DFT results

With r²SCAN, we obtain for a Ga atom (bonded to 4 O; 3.89 Å from the defect) at an O vacancy holding one H (charge +1; as H on metal; the missing O was bonded to 3 Ga; nearest metals Ga at 1.9 Å, Ga at 2.2 Å, Ga at 2.3 Å, Ga at 3.3 Å and Ga at 3.7 Å) in amorphous form of Ga₂O₃ (remark: such values missed their lab check; a learned potential made the glass) a C_Q (e²qQ/h) of ⁷¹Ga of 25.2 MHz and an EFG asymmetry parameter η of 0.53.
Calculations on a Ga atom (bonded to 4 O; 3.59 Å from the defect) at an O vacancy holding one H (charge +1; as H on metal; the missing O was bonded to 3 In and 1 Ga; nearest metals In at 2.2 Å, Ga at 2.3 Å, In at 2.3 Å, In at 2.7 Å and Ga at 3.6 Å) in amorphous form of InGaZnO₄ with HSE06 on r2SCAN geometries (remark: such values missed their lab check; a learned potential made the glass) yield a C_Q (e²qQ/h) of ⁷¹Ga of -9.6 MHz.
With LAK on r2SCAN geometries, we obtain for a Ga atom (bonded to 4 O; 3.20 Å from the defect) at an O vacancy (charge 0; the missing O was bonded to 4 Ga; nearest metals Ga at 1.8 Å, Ga at 2.1 Å, Ga at 2.3 Å, Ga at 2.3 Å and Ga at 3.2 Å) in non-crystalline In-Ga oxide of metal composition In:Ga = 1:2 (remark: such values missed their lab check; a learned potential made the glass) a C_Q (e²qQ/h) of ⁷¹Ga of -24.1 MHz.
With LAK on r2SCAN geometries, we obtain for a Ga atom (bonded to 4 O at 1.82 to 1.89 Å) in amorphous In-Ga-Zn-O (In:Ga:Zn = 1:3:2) (pristine, quenched model 5) (remark: such values missed their lab check; a learned potential made the glass) a C_Q (e²qQ/h) of ⁷¹Ga of -13.4 MHz.
Calculations on a Ga atom (bonded to 4 O; 3.52 Å from the defect) at an O vacancy (charge +2; the missing O was bonded to 3 Ga; nearest metals Ga at 2.0 Å, Ga at 2.1 Å, Ga at 2.2 Å, Ga at 2.9 Å and Ga at 3.5 Å) in amorphous In-Ga-Zn oxide (In:Ga:Zn = 1:4:1) with r²SCAN (remark: such values missed their lab check; a learned potential made the glass; includes a lasting rearrangement of the glass) yield a C_Q (e²qQ/h) of ⁷¹Ga of 15.1 MHz and an EFG asymmetry parameter η of 0.84.
With LAK on r2SCAN geometries, we obtain for a Ga atom (bonded to 5 O; 3.97 Å from the defect) at interstitial H (charge +1; as a hydroxyl; nearest metals Zn at 2.4 Å, Ga at 2.6 Å, Ga at 2.6 Å, Zn at 2.8 Å and Zn at 2.8 Å) in non-crystalline Ga-Zn oxide of metal composition Ga:Zn = 5:1 (remark: such values missed their lab check; a learned potential made the glass) a C_Q (e²qQ/h) of ⁷¹Ga of 23.3 MHz.
Calculations on a Ga atom (neighbours O at 1.88, 1.91, 1.92 and 1.99 Å; H at 1.72 Å; nearest metal In at 3.05 Å; 1.72 Å from the defect) at an O vacancy holding two H (charge 0; as two H on metals; the missing O was bonded to 2 In, 1 Ga and 1 Zn; nearest metals Ga at 2.0 Å, In at 2.4 Å, Zn at 2.4 Å, In at 2.5 Å and In at 3.2 Å) in amorphous In-Ga-Zn oxide (In:Ga:Zn = 4:1:1) with r²SCAN (remark: such values missed their lab check; a learned potential made the glass) yield a C_Q (e²qQ/h) of ⁷¹Ga of -11.4 MHz and an EFG asymmetry parameter η of 0.73.
With HSE06 on r2SCAN geometries, we obtain for a Ga atom (bonded to 4 O; 2.94 Å from the defect) at interstitial H (charge +1; as a hydroxyl; nearest metals Ga at 2.4 Å, Ga at 2.5 Å, In at 2.5 Å, Ga at 2.8 Å and Ga at 2.9 Å) in non-crystalline In-Ga oxide of metal composition In:Ga = 1:5 (remark: such values missed their lab check; a learned potential made the glass) a C_Q (e²qQ/h) of ⁷¹Ga of 20.6 MHz.
With r2SCAN with semicore states, we obtain for a Ga atom (bonded to 5 O at 1.89 to 2.02 Å) in amorphous In-Ga-Zn-O (In:Ga:Zn = 1:1:2) (pristine, quenched model 4) (remark: such values missed their lab check; a learned potential made the glass) a C_Q (e²qQ/h) of ⁷¹Ga of -25.2 MHz.
Calculations on a Ga atom (with a share of the trapped electrons; neighbours O at 1.86, 1.87 and 1.94 Å; nearest metal In at 2.53 Å; 2.6 Å from the defect) at interstitial H (charge -1; as a hydroxyl; nearest metals Ga at 2.6 Å, In at 2.6 Å, In at 2.6 Å, In at 2.7 Å and In at 3.2 Å) in non-crystalline In-Ga oxide of metal composition In:Ga = 1:1 with HSE06 on r2SCAN geometries (remark: such values missed their lab check; a learned potential made the glass; it may ionize in a larger cell; metals trap two of the electrons, and in HSE06 such forms are almost never as stable as charge +1) yield a C_Q (e²qQ/h) of ⁷¹Ga of 21.7 MHz and an EFG asymmetry parameter η of 0.64.
With r²SCAN, we obtain for a Ga atom (bonded to 5 O; 3.02 Å from the defect) at interstitial H (charge -1; as H on metal; nearest metals In at 1.8 Å, In at 1.9 Å, Ga at 2.8 Å, Ga at 3.0 Å and Ga at 3.7 Å) in non-crystalline In-Ga oxide of metal composition In:Ga = 3:1 (remark: such values missed their lab check; a learned potential made the glass; usually not the lowest form at this charge) a C_Q (e²qQ/h) of ⁷¹Ga of 10.9 MHz and an EFG asymmetry parameter η of 0.87.
With HSE06 on r2SCAN geometries, we obtain for a Ga atom (bonded to 4 O; 3.56 Å from the defect) at an O vacancy (charge 0; the missing O was bonded to 1 In and 2 Ga; nearest metals In at 1.4 Å, Ga at 2.0 Å, Ga at 2.5 Å, Zn at 3.5 Å and Ga at 3.5 Å) in amorphous In-Ga-Zn-O (In:Ga:Zn = 2:3:1) (remark: such values missed their lab check; a learned potential made the glass) a C_Q (e²qQ/h) of ⁷¹Ga of 7.9 MHz.
Calculations on a Ga atom (neighbours O at 1.79, 1.87, 1.88 and 2.00 Å; nearest metal Ga at 2.84 Å; 3.25 Å from the defect) at interstitial H (charge +1; as a hydroxyl; nearest metals Ga at 2.3 Å, Zn at 2.5 Å, Zn at 2.9 Å, In at 3.0 Å and In at 3.1 Å) in amorphous In-Ga-Zn oxide (In:Ga:Zn = 2:2:1) with LAK on r2SCAN geometries (remark: such values missed their lab check; a learned potential made the glass) yield a C_Q (e²qQ/h) of ⁷¹Ga of 31.5 MHz and an EFG asymmetry parameter η of 0.81.
Calculations on a Ga atom (bonded to 4 O; 2.89 Å from the defect) at an O vacancy (charge +2; the missing O was bonded to 1 In, 1 Ga and 2 Zn; nearest metals Zn at 2.3 Å, In at 2.7 Å, Zn at 2.7 Å, Ga at 2.9 Å and Ga at 3.3 Å) in amorphous In-Ga-Zn-O (In:Ga:Zn = 3:1:2) with r²SCAN (remark: such values missed their lab check; a learned potential made the glass) yield a C_Q (e²qQ/h) of ⁷¹Ga of 19.0 MHz and an EFG asymmetry parameter η of 0.26.
With r²SCAN, we obtain for a Ga atom (with a share of the trapped electrons; neighbours O at 1.85, 1.87 and 1.90 Å; nearest metal In at 2.80 Å; 1.52 Å from the defect) at an O vacancy holding one H (charge -1; as H on metal; the missing O was bonded to 2 In and 1 Ga; nearest metals Ga at 1.5 Å, In at 1.7 Å, In at 2.3 Å, Ga at 3.8 Å and In at 3.9 Å) in amorphous In-Ga-Zn-O (In:Ga:Zn = 2:1:1) (remark: such values missed their lab check; a learned potential made the glass; metals trap two of the electrons, and in HSE06 such forms are almost never as stable as charge +1) a C_Q (e²qQ/h) of ⁷¹Ga of -8.4 MHz and an EFG asymmetry parameter η of 0.71.
With LAK on r2SCAN geometries, we obtain for a Ga atom (bonded to 4 O; 3.45 Å from the defect) at interstitial H (charge -1; as H on metal; nearest metals Zn at 1.7 Å, In at 1.9 Å, Zn at 2.5 Å, Ga at 3.0 Å and In at 3.1 Å) in amorphous In-Ga-Zn oxide (In:Ga:Zn = 3:1:1) (remark: such values missed their lab check; a learned potential made the glass; usually not the lowest form at this charge) a C_Q (e²qQ/h) of ⁷¹Ga of 16.0 MHz.